Simulation summary

formula	symmetry	case	functional	remark	result
PdPt3Te7Se	P1	-	r²SCAN	doubtful: differences from other cells or methods may come from unequal k-meshes, smearings or other settings	Hill shear modulus 30.31 GPa; E_VRH 82.22 GPa
(10-10)-oriented Mg3PdAl3Ge2 surface	P-62m, #189	d_slab = 5.8 Å	DFT-LDA	-	electronic density of states near the Fermi level (within about 0.2 eV) 0.381 states/eV per atom
MoIrCo3Ni3	P-4m2, #115	iron incorporated on the nickel sublattice (next to 4 Co, 4 Ir and 4 Ni), site fraction 1/12	PET-OMat-S (machine-learned potential)	-	substitution energy -0.25 eV
(110)-oriented MoRh3Zn2 surface	P4/mmm, #123	d_slab = 6.0 Å	r²SCAN+rVV10	-	work function 4.81 eV
ordered La4As2.5P0.5	I-4, #82	antimony incorporated on the arsenic sublattice (site 2 of 2), 10% Sb-doped	HSEsol+SOC	-	electronic density of states near the Fermi level (within about 0.4 eV) 0.668 states/eV per atom
MgSc4Al5	P4/mmm, #123	-	PET-OMat-S (machine-learned potential)	without LO-TO splitting	highest Γ-point phonon frequency 276 1/cm
antimony trisulfide	P21/m, #11	2D form, number of layers: 1	r²SCAN+rVV10	-	hole conductivity effective mass (directional harmonic mean) 0.164 m0
Au2InSn	R3m	(11-20) surface, 7.9 Å film	GGA-PBEsol	-	electronic density of states near the Fermi level (within about 0.2 eV) 0.390 states/eV per atom
(101)-oriented MnRh5In4 surface	P4/mmm, #123	d_slab = 9.3 Å	r²SCAN	-	computed band gap E_g 0.00 eV
trigonal barium disilicide	P-3m1, #164	neutral gold in an interstitial position, Ba-rich environment, 27 atoms per supercell	DFT-LDA	doubtful: it includes the strain energy of another functional's geometry	formation energy 0.84 eV
W2RuAl5	P4/mmm, #123	-	AM05	-	electronic density of states near the Fermi level (within about 0.4 eV) 0.590 states/eV per atom
(100)-oriented SrLa5Ag6 surface	Cmmm, #65	d_slab = 8.0 Å	GGA-PBEsol	-	surface energy per unit area 0.83 J m⁻²
InGaAl3N5	Cm, #8	silicon incorporated on the aluminum sublattice (site 2 of 3), site fraction 1/9	HSE	doubtful: it includes the strain energy of another functional's geometry	substitution energy 2.16 eV
TiV2N	P4/nmm, #129	manganese incorporated on the titanium sublattice, site fraction 1/8	r²SCAN	doubtful	substitution energy 2.46 eV
LaIr2Ga2	P4/nmm, #129	neutral antisite iridium on the lanthanum sublattice, 30 atoms/cell	optPBE-vdW	-	electronic density of states near the Fermi level (within about 0.4 eV) 0.541 states/eV per atom
Pb2SnS2Se	Pm, #6	neutral lead vacancy (site 3 of 4), 24-site supercell, all Δμ = 0 relative to the elemental phases	HSE	doubtful: it includes the strain energy of another functional's geometry	formation energy 1.65 eV
Ca3ZnMnO6	R-3c, #167	indium incorporated on the zinc sublattice, site fraction 1/4	r²SCAN	not the ground state	a 9.122 Å; lattice parameter c 10.66 Å; average distance from the dopant site to its 6 nearest neighbors 2.175 Å; relative change in volume per atom 1.043 %
MgZn3SSe3	P3m1	-	v2-sregTM	-	computed min. direct gap 1.910 eV
fluorite-type PtIn2	-	molybdenum incorporated on the platinum sublattice, site fraction 1/8	r²SCAN	-	a 6.419 Å; average distance from the dopant site to its 8 nearest neighbors 2.776 Å; relative change in volume per atom 0.738 %
CuInSeS	Cc	-	PET-OMat-S (machine-learned potential)	-	Hill shear modulus 22.79 GPa; E_VRH 60.50 GPa; Γ-point frequency of the computational cell's topmost phonon branch 285.4 1/cm; mixing enthalpy with respect to I-42d CuInSe2 and I-42d CuInS2 2.136 meV/atom; ν_H 0.327; longitudinal sound velocity v_l (polycrystalline) 4.164 km/s
SbBO3	-	zinc incorporated on the antimony sublattice in a sheet, site fraction 1/6	BEEF-vdW	doubtful	work function 6.37 eV
(001)-oriented ordered CaSe0.8Te0.2 surface	I4/m, #87	d_slab = 11.9 Å	PBEsol+D3	-	E_vac − E_VBM 4.59 eV
Ta3Al2C	P4132	Rh substituting for Al, 1 in 8	r²SCAN	-	substitution energy -1.08 eV
NaScS2	R-3m	-	HISS	-	computed min. direct gap 4.295 eV